Simulation summary

## Pd2AuIn3 [#164]
HSE results
computed band gap: 0.00 eV

## ordered Zr0.5Ti0.5Te2 [#12], uniaxial [100] strain of +2.4%
mBEEF results
density of states within about 0.2 eV of the Fermi level: 0.313 states/eV per atom

## KTlAg4Nb2S8 [Pm]
HSE results
volume: 29.6 Å³/atom

## PbNi2Sn2O7 [#139]
r²SCAN results
remark: not the ground state; without LO-TO splitting
highest zone-center phonon frequency: 784 cm-1

## VMo2NbC4 [#65]
PET-MAD-S 1.6 (machine-learned potential) results
bulk modulus: 264 GPa

## CaCd2As2 [I4/mmm]
r²SCAN results
computed band gap: 0.00 eV

## ordered Rb2KAu2Br0.5Cl0.5 [#44]
r2SCAN+D4 results
mean electronic relative permittivity: 4.412
long-wavelength refractive index (mean over directions): 2.100

## rock-salt CdS [Fm-3m], +4.5% uniaxial strain along [001]
HSE results
density: 5.794 g/cm³
mean distance to the nearest neighbour: 2.695 Å
shortest distance from S to its first shell of neighbours: 2.695 Å
longest distance from S to its first shell of neighbours: 2.849 Å
mean transverse strain: -1.142 %
experiment: unstrained CdS (phase not stated): density = 4.82 g/cm³ (single crystal, hexagonal, class 6mm)

## TiMo5 [#65]
GGA-PBEsol results
remark: without LO-TO splitting
highest zone-center phonon frequency: 288 cm-1

## ordered Cs0.5Rb0.5LiS [#99]
LDA results
computed smallest direct gap: 2.642 eV

## Ba2Rh [#164]
r²SCAN results
resistivity times mean free path, ρλ (in the basal plane): 27.90 10⁻¹⁶ Ω m²
resistivity times mean free path, ρλ (along c): 23.70 10⁻¹⁶ Ω m²

## ordered GaAs0.5Sb0.5 [#156]
r²SCAN results
remark: without LO-TO splitting
highest zone-center phonon frequency: 256 cm-1

## Sc4BS3 [#65]
PET-MAD-S 1.6 (machine-learned potential) results
bulk modulus: 94 GPa

## Nb2Ti2C3 [#160]
PET-OMAD-S (machine-learned potential) results
elastic constant C44: 53.58 GPa
Poisson's ratio (Hill average): 0.325
longitudinal speed of sound in a polycrystal: 7.160 km/s
transverse speed of sound in a polycrystal: 3.648 km/s
elastic Debye temperature: 535.0 K

## La3As2Se [#71], constrained to the La3As2S lattice
HISS results
lowest optical phonon at the zone centre (negative if imaginary): 90.76 cm⁻¹

## Au8MnCu3 [#12]
GGA-PBEsol results
remark: doubtful: the cell and its end members may not have kept one structure
energy of mixing from Au2Cu and Au2Mn in the I4/mmm structure: 16.22 meV/atom

## Nb2CoAl8 [#123]
MACE-MPA-0 (machine-learned potential) results
bulk modulus: 137 GPa

## HfNiAl5 [#123]
PET-OMat-S (machine-learned potential) results
volume: 16.2 Å³/atom

## Sc2GaP [#166]
HSE results
density of states within about 0.2 eV of the Fermi level: 0.326 states/eV per atom
mean Fermi velocity: 6.748 10⁵ m/s

## La2Ag3Al [#8]
PET-OMat-S (machine-learned potential) results
bulk modulus: 55 GPa

## BeZn2Te3 [#44]
PET-OMAD-S+D3(BJ) (machine-learned potential) results
remark: without LO-TO splitting
highest zone-center phonon frequency: 483 cm-1

## Fr2Na3I2Br3 [#12]
r²SCAN results
lowest optical phonon at the zone centre (negative if imaginary): 28.65 cm⁻¹
mean electronic relative permittivity: 2.772
long-wavelength refractive index (mean over directions): 1.665

## ordered Cs0.75Rb0.25CN [#42]
r²SCAN results
remark: doubtful
hole mass (harmonic mean over directions): 2.506 m_e

## FePt2Ni [#123]
r2SCAN+SOC results
computed band gap: 0.00 eV

## Mo2PtAu [Cmmm], on the lattice of Nb2PtAu
revTPSS results
density of states within about 0.2 eV of the Fermi level: 1.031 states/eV per atom
mean Fermi velocity: 3.387 10⁵ m/s

## Cu2ZnCl4 [I-42m]
DD-PBE0 results
computed band gap: 4.17 eV

## B2 MnPd [Pm-3m]
PBEsol+SOC results
remark: not the ground state
density of states within about 0.2 eV of the Fermi level: 0.579 states/eV per atom
largest spin moment on one atom: 3.915 μB
largest orbital moment on one atom, in size: 0.027 μB
experiment: MnPd (CuAuI type, P4/mmm): ordered moment = 4.4 μB (for Mn, 298 K, neutron diffraction)

## ordered W0.25Mo0.75Te2 [#44]
evGW@r2SCAN results
computed band gap: 1.17 eV

## Cd5HgSe6 [#157]
r²SCAN results
lattice constant a: 7.525 Å
lattice constant c: 7.092 Å
density: 5.904 g/cm³
mean distance to the nearest neighbour: 2.657 Å

## LiAgCdSiSe3Te [#1]
GGA-PBEsol results
formation energy: -0.49 eV/atom

## CdB2ZrS3O3 [#1]
HSE results
computed band gap: 3.34 eV

## NaBVO4 [I-4]
EV93 results
net magnetic moment: 0.14 μB/atom